First-principles data

* amorphous HfO2 with 6.7 OH per nm², reaction O-H* + Hf(NMe2)4 → O-Hf(NMe2)3* + HNMe2 (Hf(NMe2)4 = tetrakis(dimethylamido)hafnium) at a full inhibitor layer of butyl(dimethylamino)dimethylsilane (bound by SiMe2(nBu)(NMe2) + H* → SiC6H15* + C2H7N; 2.5 per nm²), less one molecule per cell,, 1.19 nm² cell, gas at 10 Pa: transition-state theory on ωB97M-V//r2SCAN+rVV10 (remark: not checked against measurements; one patch of a glass that a learned potential made; with estimated vibrations) log10(r_net / s⁻¹) per site at 150 °C, competing reactions neglected 1.9, log10(r_net / s⁻¹) per site at 250 °C, competing reactions neglected 0.2, log10(r_net / s⁻¹) per site at 350 °C, competing reactions neglected -0.9
* amorphous SiO2 with 4.1 OH/nm², reaction OH* + Si(OH)(OtBu)3 → C12H27O4Si* + H2O (Si(OH)(OtBu)3 = tris(tert-butoxy)(hydroxy)silane) at a full inhibitor layer of (dimethylamino)trimethylsilane (bound by SiMe3(NMe2) + H* → SiC3H9* + C2H7N; 2.8 per nm²), less one molecule per cell,, 1.45 nm² supercell: HSE06-D3(BJ)//r2SCAN+rVV10 (remark: not checked against measurements; one patch of a glass that a learned potential made; the slab has a lower form) ETS relative to the separated reactants 0.65 eV, barrier height measured from the adsorbed state 1.65 eV, ΔE‡ shift of the TS level by the inhibitor (inhibited − uninhibited, best site on each) 0.72 eV, energy change of reaction from isolated reactants to adsorbed products 0.08 eV, reaction energy including product desorption, relative to the separated reactants 0.27 eV
* clean (100)-oriented TiN surface, reaction SiMe2(nOct)(NMe2) → C12H28NSi* + H* (by C-H scission, with the H going to the surface's N; SiMe2(nOct)(NMe2) = (dimethylamino)dimethyl(octyl)silane), cell footprint 1.78 nm², gas pressure set to 10 Pa: transition-state theory on r2SCAN+rVV10 (remark: this method missed its lab check on sticking probabilities; crowded by its periodic images; with estimated vibrations) log10 of the prefactor of the reaction from the adsorbed state in s⁻¹ at 250 °C 12.6, log10 of the surface reaction rate constant relative to the adsorbed state, k in s⁻¹, T = 250 °C 2.4
* bare W(110) surface, Si2Cl6 adsorbed on a full inhibitor layer of aniline (bound by aniline → C6H6N* + ½ H2; 2.7 per nm²), 1.48 nm² supercell: transition-state theory on r2SCAN+rVV10 (remark: not checked against measurements; with estimated vibrations) lg(A/s⁻¹) for desorption of the undissociated molecule, T = 400 °C 16.9
* bare Cu(111) surface, reaction Cu(dmap)2 → C10H23CuN2O2* + H* (by C-H scission; Cu(dmap)2 = bis(1-dimethylamino-2-propoxo)copper), 1.48 nm² supercell: rev-vdW-DF2//r2SCAN+rVV10 (remark: r2SCAN+rVV10 missed its lab check on barriers; a lower, reacted state exists) barrier height measured from the adsorbed state 0.96 eV